First-principles data

1. α-In2Se3-type monolayer of AlGaSe2Te with Se-Al-Te-Ga-Se stacking from the bottom, the polar form is the one with its fourfold metal below, in a form with sixfold metals and the middle anion off-centre, on its own relaxed lattice: GGA-PBEsol (remark: not checked against measurements; rough, as the gap is nearly or fully closed; the gap closes away from the polar form, so it's sensitive to the k-mesh; the polar form is unstable) energy relative to the polar form -261.84 meV per 5-atom cell
2. (001) face of bare monoclinic HfO2, ordered monolayer of the thiol C6HF5S (R-SH → RS* + H*, R = pentafluorophenyl, H* on a surface anion), Γ = 3.79 molecules nm⁻², 2/cell: BEEF-vdW on rev-vdW-DF2 geometries (remark: this kind of calculation missed its lab check; such changes were mostly too negative; the surface may rebuild to a lower form) change in work function on coating (the step in the vacuum level, with no band bending) 0.65 eV
3. otherwise H-covered Si(001)-2×1, band of the antisymmetric Si-C stretch of C bonded to four Si (mixed with the Si-Cl stretch of Cl bonded to Si; the lower in wavenumber of 2 such; one mode per cell) at the reacting site after the step SiH2Cl2(g) → SiH2Cl* + Cl* (at the two atoms of one dimer (bare Si and bare C)), 2.4 nm² cell: GGA-PBEsol (remark: the product may have lower forms) harmonic wavenumber 584 cm-1
4. Si0.5Ge0.5(100)-2×1 passivated with one chlorine atom per dimer atom, one impact of a neutral 25 eV Xe atom, along the normal, straight-in line passing 0.53 Å from Cl (z = +2.0 Å) and 1.22 Å from Ge (z = 0), z from the top, slab at 0 K, depth convention positive below the host's highest atom: r2SCAN molecular dynamics (remark: one trajectory, not a mean) gain in potential energy (at 1.3 fs) -0.02 eV, gain in potential energy (at 11.6 fs) 0.02 eV, gain in potential energy (at 22.3 fs) 0.55 eV, gain in potential energy (at 33.4 fs) 3.41 eV, gain in potential energy (at 46.2 fs) 9.03 eV, gain in potential energy (at 67.8 fs) 6.69 eV
5. reaction NH* → H* + N* on Al/Cu-terminated θ-CuAl2(101): optB88-vdW//rev-vdW-DF2 (remark: not checked against measurements; the surface itself rearranges) reaction energy (each species adsorbed separately) -0.08 eV
6. Cl loss from adsorbed Al(CH3)2Cl to give Al(CH3)2* and Cl* on the Al/Ir termination of IrAl(110) after preadsorption of 2.9 PF3/nm², in-plane cell area 1.02 nm²: harmonic transition-state theory on optB88-vdW//rev-vdW-DF2 (remark: the same calculation in rev-vdW-DF2 missed its lab check on clean surfaces' barriers; a bond is so stretched that an adsorbate may be little more than its pieces; it may split as it lands; no saddle was found on the path; may be too fast, as any rise to the separated fragments isn't counted) log10 of the forward rate constant in s⁻¹ (200 °C) 9.6, log10 of the forward rate constant in s⁻¹ (300 °C) 10.3, log10 of the forward rate constant in s⁻¹ (400 °C) 10.9
7. SiO2 over Si3N4, Si atom (bonded to 3 N at 1.72 to 1.75 Å and 1 Se at 2.29 Å; bonded to the added Se; 6.0 Å into the amorphous Si3N4 from the other interface) at an N dangling bond (backed by two Si) with Se in place of the N (charge +1; spin moment 1 μB; 5.5 Å into the amorphous Si3N4 from the interface) in a stack: r2SCAN ΔSCF on HSE06 geometries (remark: atoms' shifts narrowly missed their lab check; one small model of the interface; the mean of any spin-split line; the frozen core made Si's shifts 12% too large in test molecules) core-level Si 2p binding-energy shift (relative to the mean line inside the amorphous Si3N4 without the defect) 0.86 eV
8. perovskite-type CaTiO3 in which indium replaces 1 of the titanium atoms and fluorine replaces 1 of the oxygen atoms in 8 formula units, lowest-energy config. found, stress = 0, SG P1, pseudocubic a ≤ b ≤ c: PBEsol on r2SCAN+rVV10 geometries (remark: not checked against measurements) mean Born effective charge of F along a -1.33 e, mean Born effective charge of F along b -1.39 e, mean Born effective charge of F along c -2.22 e